| formula | space group | case | method | remark | result |
|---|---|---|---|---|---|
| a 4-layer stack of H-MoTe2 in AbA BcB CbC BcB stacking | - | sites lettered from the bottom, anions in capitals | r2SCAN+rVV10 | not checked against measurements | valence band maximum relative to the vacuum above (at Γ) -4.991 eV; share of the valence band maximum on layer 1 from the bottom 5 %; share of the valence band maximum on layer 2 from the bottom 35 %; share of the valence band maximum on layer 3 from the bottom 47 %; share of the valence band maximum on layer 4 from the bottom 12 %; conduction band minimum relative to the vacuum above (at 0.60 of the way from Γ to K) -4.000 eV |
| monoclinic HfO2(010) between TiN(001) electrodes with 3.7 more O per nm² | - | Ti atom (bonded to 5 N at 2.00 to 2.19 Å and 1 F at 2.21 Å; bonded to the added F; in the electrode's outer plane) at F on O's site (2.0 Å into the monoclinic HfO2(010) from the electrode's outer plane) in a stack | r2SCAN ΔSCF | atoms' shifts narrowly missed their lab check; one small model of the interface | core-level Ti 2p binding-energy shift (relative to the same atom without the defect) -0.41 eV |
| first transition state in the aqueous cleavage of the Si-O bond of Si(OSiH3)F2-OSiH3 (a cluster model of SiO2) by water (helped by acetic acid) | - | 3 further explicit waters, etchant at 1 mol/L, associative path; at this point: Si-O forms | B3LYP-D4/C-PCM | - | Si-O distance (bond to the leaving group) 1.602 Å; magnitude of the imaginary frequency 168 cm-1; Si-O distance (forming bond) 2.315 Å; angle between the forming bond and the bond to the leaving group 84 degrees |
| the gas-phase dissociation InMe2(CH2SiMe3)⁻ → InMe2⁻ + CH2SiMe3 | - | - | ωB97M-V//ωB97X-D3(BJ) | not checked against measurements | dissociation energy at 0 K 1.99 eV |
| gaseous MoCl3(OMe) | - | name: trichloro(methoxo)molybdenum | ωB97M-V without VV10//ωB97X-D3(BJ) | not checked against measurements | mean static electronic polarizability 15.5 Å³ |
| beta-Ga2O3 | C2/m | C on O's site next to interstitial H, in its lowest form at each charge | DFT-HSE06 | its two charges lie on unlike sites or axes; a charge isn't stable at this strain; not checked against measurements | transition level above the valence band top at -2% biaxial strain in the (001) plane (+1/-1) 2.464 eV |
| HBr adsorbed on clean Si(100)-p(2×2) with tilted dimers, 1.7 molecules nm⁻² | - | 1.18 nm² cell | r2SCAN+rVV10 | this method missed its lab check on level shifts | shift of the vacuum level from the unmodified surface (against the potential deep in the slab) 0.12 eV |
| interstitial H in a non-crystalline In-Ga-Zn mixed oxide (In:Ga:Zn = 4:1:1 by moles of metal) | - | 174-atom sample no. 1 | DFT-HSE06 | a learned potential made the glass; the activation energy is too high, to judge by measurements | long-range migration barrier from the deepest site (charge +1) 1.69 eV |
| H-free amorphous silicon oxycarbide with 9 at.% C (Si42C10O64 model) | - | one N2 molecule, at one cell's lowest site, centred 3.27 Å from the nearest atom of the undisturbed glass, closest contact N to O 3.07 Å, at rest | r2SCAN+rVV10 | the glass is a bond-switching model; for the intact gas, which may also react with the glass | Bader charge of the molecule -0.01 e; bond length in the molecule 1.112 Å; largest displacement of an atom of the glass 0.02 Å; strain energy of the glass 0.00 eV |
| Si-N bond-breaking reaction in wet etching of silicon nitride by aqueous HF plus H3O⁺ (cluster model Si(NH2)2F-NHSiH3) | - | 3 further explicit waters, etchant at 1 mol/L, its parts already together, associative path | DLPNO-CCSD(T)/CBS//B3LYP-D4 plus ωB97M-V/SMD solvation | this method missed its lab check; in ωB97M-V/SMD it lies below a neighboring minimum, so is no barrier from that side | Gibbs energy of the third transition state relative to the separated reactants (H transfer, 25 °C) -104.3 kJ/mol |
| isolated neutral Tc–Ba atom pair | - | lowest electronic state found, relative to the separate atoms | scalar-relativistic CCSD(T) | not checked against measurements | interaction energy (1.5 Å apart) 28.30 eV; interaction energy (1.6 Å apart) 17.12 eV; interaction energy (1.8 Å apart) 5.350 eV |
| bare Ge(100)-p(2×2), buckled-dimer reconstruction | - | reaction Hf(NMe2)3* → Hf(NMe2)2* + NMe2* (further dissociation; following Hf(NMe2)4 → Hf(NMe2)3* + NMe2*; the grafted Hf is bonded to three Ge of the surface), 1.28 nm² cell | transition-state theory on rev-vdW-DF2//r2SCAN+rVV10 | not checked against measurements | log10 of the rate constant of crossing the barrier in s⁻¹ (from an intermediate, 100 °C) -17.5; log10 of the rate constant of crossing the barrier in s⁻¹ (from an intermediate, 200 °C) -11.3; log10 of the rate constant of crossing the barrier in s⁻¹ (from an intermediate, 300 °C) -7.3; log10 of the rate constant of crossing the barrier in s⁻¹ (from an intermediate, 400 °C) -4.5 |
| exchange reaction GaF3(g) + AlI3(g) → GaF2I(g) + AlFI2(g) | - | - | r2SCAN-D4//ωB97X-D3(BJ) | not checked against measurements | reaction enthalpy at 298 K -85.7 kJ/mol |
| dissociation of Ru(acac)2* into Ru(acac)* and acac* on the Ru(0001) surface | - | acac: acetylacetonate | harmonic transition-state theory on r2SCAN+rVV10//rev-vdW-DF2 | the same calculation in rev-vdW-DF2 missed its lab check on barriers | log10 of the forward rate constant in s⁻¹ (200 °C) 3.9; log10 of the forward rate constant in s⁻¹ (300 °C) 5.6; log10 of the forward rate constant in s⁻¹ (400 °C) 6.7; log10 of the backward rate constant in s⁻¹ (300 °C, per site at unit coverages) 6.2 |
| SiO2(101) (α-cristobalite, 4.9 NH2/nm²) | - | band of the antisymmetric C-H stretch of CH3 bonded to C (5 modes per cell) at the reacting site after the step N-H* + Hf(NEtMe)4 → N-Hf(NEtMe)3* + HNEtMe, 1.6 nm² cell | r2SCAN+rVV10 | not checked against measurements; one of several forms of this termination; the product may have lower forms | infrared intensity (per cell, field normal to the surface) 34 km/mol |
| clean Mo(110) | - | reaction triazole → C2H2N3* + H* (by C-H scission; triazole = 1,2,4-triazole), 1.12 nm² cell | rev-vdW-DF2//r2SCAN+rVV10 | r2SCAN+rVV10 missed its lab check on barriers | activation barrier (from the adsorbed state) 0.85 eV; transition-state energy (relative to the separated reactants) -1.27 eV |
| Cu | Fm-3m | in compression along [100], other stresses relaxed | DFT-r2SCAN | - | transverse strain (along [010], at 0.8% compressive strain) 0.3 %; transverse strain (along [010], at 2% compressive strain) 0.9 %; transverse strain (along [010], at 4% compressive strain) 1.8 %; transverse strain (along [010], at 6% compressive strain) 2.9 %; transverse strain (along [010], at 7% compressive strain) 3.4 %; transverse strain (along [010], at 7.5% compressive strain) 3.7 % |
| (Na, Al)-codoped w-ZnO with Na on 16.7% and Al on 16.7% of cation sites | - | stress-free, one quasi-random Zn32Na8Al8O48 cell | DFT (LDA) | not checked against measurements | electromechanical coupling kt² 9.6 % |
| self-trapped holes (a peroxide at charge +2) in amorphous In-Zn oxide (In:Zn = 2:1) | - | on atoms within a few Å of an O site at the top of the valence band, originally bonded to In at 2.02 Å, In at 2.03 Å, Zn at 2.34 Å | HSE06 (relaxed in HSE06) | a learned potential made the glass; not checked against measurements, and a related check on crystals missed; one site in one model | transition level below conduction band (+1/0) 1.35 eV; transition level above valence band (+1/0) 0.55 eV |
| ligand substitution [Pb(NH2OH)(H2O)5]²⁺ + NH2OH ⇄ [Pb(NH2OH)2(H2O)3]²⁺ + 2 H2O in aqueous medium | - | ligand, in any protonation state: hydroxylamine | DLPNO-CCSD(T)/CBS//B3LYP-D4 plus ωB97M-V/SMD solvation with no outer waters | the same calculation in ωB97M-V/SMD missed its lab check; the method's mean absolute error on like measurements is 9.5 log units | log10 of the binding constant at 25 °C 3.5 |
| N-doped amorphous In-Zn-O (one N_O, In:Zn = 1:3) | - | mean over sites, Fermi level at the conduction band minimum, against ½N2 and ½O2 | DFT-r2SCAN | a learned potential made the glass; not checked against measurements, and a related check on crystals missed; a single hole may be bound too weakly | formation energy (charge 0) 4.51 eV |
| amorphous InGaZnO4 of low density (5.53 g/cm³) | - | In atom (bonded to 5 O at 2.04 to 2.30 Å), defect-free, quenched sample 5 | r2SCAN with semicore states | such values missed their lab check, which had only other elements; a learned potential made the glass | quadrupole coupling C_Q of ¹¹⁵In 181 MHz |
| free-standing (010) slab of monoclinic (P21/c) Hf0.5Zr0.5O2 with 6 cation layers | - | Hf and Zr in alternate planes, with 1 NH3 taken up on each face per 27 Å² cell | r2SCAN+rVV10 | not checked against measurements; sensitive to the arrangement of H | spacing between cation layers 1 and 2 (counted from the face with the higher vacuum level) 2.599 Å; spacing between cation layers 2 and 3 (counted from the face with the higher vacuum level) 2.611 Å; spacing between cation layers 3 and 4 (counted from the face with the higher vacuum level) 2.599 Å; spacing between cation layers 4 and 5 (counted from the face with the higher vacuum level) 2.610 Å; spacing between cation layers 5 and 6 (counted from the face with the higher vacuum level) 2.602 Å |
| amorphous 1:1:2 indium-gallium-zinc oxide | - | O atom (bonded to 2 In, 1 Ga and 1 Zn; 3.71 Å from the defect) at interstitial H (charge -1; as a hydroxyl; nearest metals Ga at 2.4 Å, In at 2.6 Å, Zn at 2.9 Å, Ga at 3.1 Å and Ga at 3.3 Å) | HSE06 on r2SCAN geometries | such values missed their lab check; a learned potential made the glass; metals trap two of the electrons, and in HSE06 such forms are almost never as stable as charge +1; includes a lasting rearrangement of the glass; the sign means little, as η is near 1 | quadrupole coupling C_Q of ¹⁷O -3.45 MHz |
| β-Si3N4 | P63/m | N on Si's site, charge -2, spin 1/2, about C1 symmetry, nucleus: Si with 4 N at 1.72 to 1.77 Å, 2.8 Å from the atom with the most spin | DFT-HSE06 | the isotropic part lacks core polarization | isotropic ²⁹Si hyperfine coupling a -8.11 MHz; axial ²⁹Si hyperfine coupling b (A∥ = a + 2b) -2.48 MHz |
| CuBe | Pm-3m | averaged over orientations, single crystal with fully diffuse surfaces | RPBE + a Boltzmann size-effect model | not checked against measurements; its bulk resistivity comes from a calculation that missed its lab check | square-wire resistivity at 295 K (5 nm wide) 17.4 μΩ cm; square-wire resistivity at 295 K (10 nm wide) 10.8 μΩ cm; square-wire resistivity at 295 K (20 nm wide) 7.50 μΩ cm; square-wire resistivity at 295 K (50 nm wide) 5.55 μΩ cm |
| third transition state in the aqueous cleavage of the Si-N bond of Si(OH)2-NH in the ring Si(OH)2NH(SiH2NH)3 (a cluster model of silicon nitride) by F⁻ | - | 3 further explicit waters, etchant at 1 mol/L, associative path; at this point: Si-N breaks and H transfer | B3LYP-D4/C-PCM | - | Si-N distance (bond to the leaving group) 2.101 Å; magnitude of the imaginary frequency 752 cm-1 |
| tetragonal (P42/nmc) HfO2 co-doped with 12.5 at.% Gd and 12.5 at.% Ta (cation basis) | - | stress-free, one quasi-random Hf24Gd4Ta4O64 cell | r2SCAN+rVV10 | this method missed its lab check; the tetragonal cell is distorted, and is tetragonal only on average | mean static permittivity (at fixed strain) 38.9; lowest principal static permittivity (at fixed strain) 25.1; middle principal static permittivity (at fixed strain) 43.6; highest principal static permittivity (at fixed strain) 48.0 |
| Nb3Cl7 | Cmce | - | RPBE//rev-vdW-DF2 | not checked against measurements | harmonic free energy of formation at 200 °C (from solid Nb and Cl2 gas at 1 bar) -0.888 eV/atom; harmonic free energy of formation at 300 °C (from solid Nb and Cl2 gas at 1 bar) -0.828 eV/atom; harmonic free energy of formation at 400 °C (from solid Nb and Cl2 gas at 1 bar) -0.769 eV/atom |
| titanium aluminide | P4/mmm | 1/2[1-10](111) slip, under 2% tensile biaxial strain in the plane | PBEsol on r2SCAN geometries | not checked against measurements; the true top may lie between two points | unstable stacking fault energy (also relaxed sideways) 486 mJ/m² |
| amorphous Al2O3 with 7.2 OH per nm² | - | H2O adsorbed on a full inhibitor layer of aniline (bound by aniline + OH* → C6H6N* + H2O; 4.5 per nm²), 1.11 nm² cell | r2SCAN+rVV10 | this method missed its lab check on layers' densities and losses; one patch of a glass that a learned potential made; the slab has a lower form | molecular adsorption energy (negative if bound) -1.00 eV |
| isolated neutral I–Cs atom pair | - | lowest electronic state found, spin-unrestricted | scalar-relativistic r2SCAN | spin-contaminated, so the true ground state's may differ | net number of unpaired spins (0.6 Å apart) 2; net number of unpaired spins (0.9 Å apart) 2 |